Calculated properties

BEEF-vdW on rev-vdW-DF2 geometries run on clean Cu(111), ordered monolayer of the thiol C10H5F17S (R-SH → RS* + ½ H2, R = 1H,1H,2H,2H-perfluorodecyl), grafting density 3.64 molecules/nm², 2 per simulation cell (remark: not checked against measurements) finished: work function of the surface without the monolayer = 4.97 eV